{"compound": "sodium bismuthate (NaBiO3)", "space_group": "R3c", "method": "LDA", "remark": "doubtful", "lattice constant c [Å]": 14.08, "mean distance from the Bi site to its 6 nearest neighbours [Å]": 2.109}
{"compound": "In2SeS", "space_group": "P-6m2", "system": "uniaxial [11-20] strain of -0.5%", "method": "PBE+D3(BJ)", "lattice constant c [Å]": 16.50, "density [g/cm³]": 5.079, "mean distance to the nearest neighbour [Å]": 2.595, "shortest distance from S to its first shell of neighbours [Å]": 2.550, "longest distance from S to its first shell of neighbours [Å]": 2.553, "mean transverse strain [%]": 0.132}
{"compound": "zeta-Nb4C3", "system": "uniaxial [11-20] strain of -0.5%", "method": "PBEsol", "remark": "doubtful: the cells may differ in a second way, such as a distortion that only some of them made, so their differences needn't come from the stated change", "lattice constant c [Å]": 30.43, "density [g/cm³]": 7.928, "mean distance to the nearest neighbour [Å]": 2.176, "shortest distance from Nb to its first shell of neighbours [Å]": 2.144, "longest distance from Nb to its first shell of neighbours [Å]": 2.239, "mean transverse strain [%]": 0.171, "observed": "unstrained Nb4C3 (laitakarite type, R-3m): a = 3.14, c = 30.1 Å"}
{"compound": "BaCa2PbO", "space_group": "P4/mmm", "system": "biaxial ε∥ = -0.5%, (100) plane", "method": "PBE", "lattice constant c [Å]": 5.383, "density [g/cm³]": 5.383, "mean distance to the nearest neighbour [Å]": 2.754, "shortest distance from Ca to its first shell of neighbours [Å]": 2.501, "longest distance from Ca to its first shell of neighbours [Å]": 2.524, "strain normal to the (100) plane [%]": 0.426}
{"compound": "Al3Ni2", "space_group": "R-3m", "system": "biaxial ε∥ = +3%, (11-20) plane", "method": "PBEsol", "lattice constant c [Å]": 31.63, "density [g/cm³]": 4.774, "mean distance to the nearest neighbour [Å]": 2.482, "shortest distance from Al to its first shell of neighbours [Å]": 2.434, "longest distance from Al to its first shell of neighbours [Å]": 2.978, "strain normal to the (11-20) plane [%]": -2.543, "observed": "unstrained Al3Ni2 (hexagonal, P-3m1): density 4.76 g/cm³"}
{"compound": "WMo3S6Se2", "space_group": "P-6m2", "system": "uniaxial [11-20] strain of +0.75%", "method": "PBE+D3(BJ)", "lattice constant c [Å]": 24.44, "density [g/cm³]": 6.338, "mean distance to the nearest neighbour [Å]": 2.432, "shortest distance from S to its first shell of neighbours [Å]": 2.404, "longest distance from S to its first shell of neighbours [Å]": 2.411, "mean transverse strain [%]": -0.138}
{"compound": "Pb2FeNbO6", "space_group": "P4/mmm", "system": "biaxial ε∥ = -0.5%, (100) plane", "method": "PBE", "lattice constant c [Å]": 8.162, "density [g/cm³]": 8.447, "mean distance to the nearest neighbour [Å]": 2.125, "shortest distance from Pb to its first shell of neighbours [Å]": 2.670, "longest distance from Pb to its first shell of neighbours [Å]": 3.044, "strain normal to the (100) plane [%]": 0.345, "observed": "unstrained PbNb0.5Fe0.5O3 (alloy, rhombohedral perovskite, R3m): density 8.47 g/cm³ (ceramic, 298 K, X-ray density, X-ray diffraction)"}
{"compound": "CdZnSn2O6", "space_group": "R3", "system": "-1.5% biaxial strain in the (10-10) plane", "method": "PBEsol", "lattice constant c [Å]": 14.19, "density [g/cm³]": 7.074, "mean distance to the nearest neighbour [Å]": 2.052, "shortest distance from Cd to its first shell of neighbours [Å]": 2.178, "longest distance from Cd to its first shell of neighbours [Å]": 2.507, "strain normal to the (10-10) plane [%]": 1.409}